Computed values

Formula, Case, Method, Remark, Bond length of the newly formed Cl–Mo bond in the product state [angstrom], Bond length of the newly formed S–O bond in the product state [angstrom]
bare α-MoO3(010), "ligand transfer O* + SO2Cl2 → O-SO2Cl* + Cl*, which hands Cl to a top Mo atom (originally bonded to 6 O), 1.29 nm² cell", r²SCAN+rVV10, the slab may be too thin, 2.29, 1.56